{"formula": "lithium strontium antimonide LiSrSb", "sg": "Pnma", "xc": "PBE0@PBE", "calculated energy gap [eV]": 1.7}
{"formula": "CuAu-ordered InGaP2", "sg": "P-4m2", "case": "Pb substituting for In, 1 in 8", "xc": "WC", "remark": "doubtful: it includes the strain energy of another functional's geometry", "substitutional energy [eV]": 1.7}
{"formula": "B3 beryllium telluride", "case": "(110) slab, t_film = 7.9 Å", "xc": "GGA-PBEsol", "ionisation energy [eV]": 5.3}
{"formula": "spinel trinickel tetrasulfide", "case": "Ga dopant on a Ni site (GaNi) (6-fold site), x_Ga = 16.7%", "xc": "GGA-PBE", "density of states within about 0.4 eV of the Fermi energy [states/eV per atom]": 0.627}
{"formula": "ordered Hf0.5Zr0.5C", "sg": "P4/mmm", "xc": "SevenNet-0 (machine-learned potential)", "alloy formation enthalpy from the Fm-3m parent compounds ZrC and HfC [meV atom⁻¹]": 1.044}
{"formula": "chalcopyrite-type zinc tin antimonide", "case": "(110) slab, t_film = 8.9 Å", "xc": "rev-vdW-DF2", "remark": "doubtful: it includes the strain energy of another functional's geometry", "surface formation energy [J/m2]": 0.5}
{"formula": "SnSSe", "sg": "P-3m1", "case": "2D slab, 1L nanosheet", "xc": "PBE+D3(BJ)", "ΔEf [eV atom⁻¹]": -0.3}
{"formula": "pyrophanite (manganese(II) titanate)", "xc": "GGA-PBEsol", "remark": "not the ground state", "magnetic moment [μB per atom]": 1.0}
{"formula": "CaZn2Pd3", "sg": "P6/mmm", "xc": "PET-OMat-S (machine-learned potential)", "remark": "doubtful: the cell and its end members may not have kept one structure", "alloy formation enthalpy from the P6/mmm parent compounds CaPd5 and CaZn5 [meV atom⁻¹]": -324.9}
{"formula": "B20 manganese monosilicide", "sg": "P2_13", "case": "(001) slab, t_film = 8.9 Å", "xc": "GGA-PBEsol", "density of states within about 0.2 eV of the Fermi energy [states/eV per atom]": 0.568, "spin polarization near the Fermi level [%]": -37.92, "largest local magnetic moment (spin contribution) [Bohr magnetons]": 2.708}
{"formula": "BiSbSeTe2", "sg": "P21/m", "case": "sheet, 1 layer", "xc": "PBE+D3(BJ)", "cleavage energy [J/m2]": 0.4}
{"formula": "WMo3S2Se6", "sg": "Cm", "case": "neutral Se-site vacancy (VSe) (site 5 of 6), cell size N_atoms = 24", "xc": "r2SCAN+D3(BJ)", "mean outward displacement of first-shell atoms from the defect site [Å]": -0.044, "largest host-atom relaxation distance [Å]": 0.054}
{"formula": "lanthanum yttrium selenide La3YSe4", "sg": "Pm-3m", "xc": "LDA", "mean atomic volume [Å3/atom]": 26}
{"formula": "ordered In0.5Ga0.5Sb", "sg": "P3m1", "case": "(11-20) slab, t_film = 6.7 Å", "xc": "HSE", "conduction band minimum below the vacuum level [eV]": 4.2}
{"formula": "wurtzite aluminum nitride", "case": "neutral N-site vacancy (VN), cell size N_atoms = 36", "xc": "GGA-PBE", "mean outward displacement of first-shell atoms from the defect site [Å]": -0.024, "largest host-atom relaxation distance [Å]": 0.031}
{"formula": "AlB2-type hafnium diboride", "sg": "P6/mmm", "case": "(11-20) slab, t_film = 7.8 Å", "xc": "PET-OMAD-S (machine-learned potential)", "surface formation energy [J/m2]": 3.4}
{"formula": "gold", "case": "slab cut parallel to the (111) plane, thickness ≈ 12 Å, Ni substituted for the outermost Au", "xc": "GGA-PBE", "remark": "doubtful", "magnetic moment [μB per atom]": 0.3}
{"formula": "Hf6ZrMoN4", "sg": "Imm2", "xc": "GGA-PBE", "remark": "doubtful: the cell and its end members may not have kept one structure", "alloy formation enthalpy from the Amm2 parent compounds Hf3ZrN2 and Hf3MoN2 [meV atom⁻¹]": 5.755}
{"formula": "ordered Sc0.5Al0.5N", "sg": "C2/m", "case": "Si dopant on an Al site (SiAl) (site 2 of 2), 1 out of 6", "xc": "GGA-PBE", "cell length a [Å]": 15.89, "lattice parameter b [Å]": 3.038, "unit cell dimension c [Å]": 5.350, "mean distance between the dopant and its 6 nearest neighbours [Å]": 2.067, "change in cell volume per atom [%]": 0.525}
{"formula": "ordered Zr0.5Ti0.5N", "sg": "R-3m", "case": "neutral Zr on the Ti site (ZrTi), relative to the pure elements, supercell of 28 atoms", "xc": "BLYP", "remark": "doubtful: it includes the strain energy of another functional's geometry", "E_f [eV]": 0.5}
{"formula": "Na4MgTe2Br2", "sg": "I4/mmm", "xc": "r²SCAN", "hole effective mass mh* harmonically averaged over directions [m_0]": 0.558}
{"formula": "silver germanide Ag3Ge", "sg": "P-6m2", "xc": "GGA-PBE", "remark": "doubtful", "mean Fermi velocity ⟨vF⟩ [10⁵ m/s]": 11.00}
{"formula": "VPtSi", "sg": "F-43m", "case": "neutral V vacancy, 24-atom cell, from the pure elements", "xc": "rev-vdW-DF2", "remark": "doubtful: it includes the strain energy of another functional's geometry", "E_f [eV]": 0.0}
{"formula": "gallium aluminum arsenide GaAl2As3", "sg": "Imm2", "case": "(100) slab, t_film = 6.0 Å", "xc": "GGA-PBEsol", "surface formation energy [J/m2]": 0.8}